DFT results

When the (01-12) face of K2BaCaNb2O8 (space group #164) is calculated with r²SCAN, the surface energy σ is 0.55 J m⁻². We ran r2SCAN+rVV10 on a cubic SrF2(110)/cubic C(110) junction, coincidence cell 2 and found that its work of separation is 0.328 J m⁻², its shortest distance across the interface is 2.98 Å and its interface dipole (ID) is -0.266 eV. We ran r2SCAN+rVV10 on Fm-3m MgS(100) on Ia-3 Ho2O3(100) and found that its work of separation is 0.807 J m⁻², its shortest distance across the interface is 1.87 Å and its interface dipole (ID) is -0.577 eV. We ran r2SCAN+rVV10 on a hexagonal Ta4AlC3(0001)/rhombohedral Al2O3(0001) junction, coincidence cell 2 (remark: this method failed a lab check: work of separation) and found that its work of separation is 1.41 J m⁻². We ran r2SCAN+rVV10 on I41/amd ZrSiO4(100) on P63/m Ba4Ta2O9(10-12) and found that its work of separation is 0.963 J m⁻², its shortest distance across the interface is 2.08 Å and its interface dipole (ID) is 2.47 eV. When the In0.4375Ga0.5625As/In0.5625Al0.4375P heterojunction (substrate: In0.375Ga0.625As(001)) is calculated with HSE06 + spin-orbit coupling, the Ec(In0.5625Al0.4375P) - Ec(In0.4375Ga0.5625As) is 0.634 eV, the Ev(In0.4375Ga0.5625As) - Ev(In0.5625Al0.4375P) is 0.618 eV, the calculated energy gap of In0.4375Ga0.5625As is 0.723 eV and the calculated energy gap of In0.5625Al0.4375P is 1.97 eV. When YAs on BeTe(110) is calculated with r2SCAN with HSE06 band edges (remark: this method failed a lab check: a barrier's change between two contacts on one III–V crystal; this method failed a lab check: a barrier's change between two nitrides or other such compounds on Si or Ge), the electron barrier height is 0.807 eV and the hole barrier height is 1.60 eV. When a tetragonal In(101)/cubic CuI(110) junction is calculated with r2SCAN+rVV10, the shortest distance across the interface is 2.62 Å and the interface dipole (ID) is -0.962 eV. We ran r2SCAN+rVV10 on a trigonal MgBr2(0001)/tetragonal AgGaTe2(101) junction and found that its work of separation is 0.152 J m⁻², its shortest distance across the interface is 3.66 Å and its interface dipole (ID) is -0.116 eV. We ran r2SCAN+rVV10 on a cubic NaCl(100)/tetragonal InGaP2(100) [zincblende (110)] junction, coincidence cell 2 and found that its work of separation is 0.365 J m⁻², its shortest distance across the interface is 2.82 Å and its interface dipole (ID) is -1.33 eV. When a cubic Lu2O3(110)/cubic Rb2TeCl6(110) junction is calculated with r2SCAN+rVV10, the work of separation is 0.364 J m⁻², the shortest distance across the interface is 2.68 Å and the interface dipole (ID) is -0.312 eV. When the (110) face of Zr3P (space group #62) is calculated with r²SCAN, the workfunction is 3.76 eV.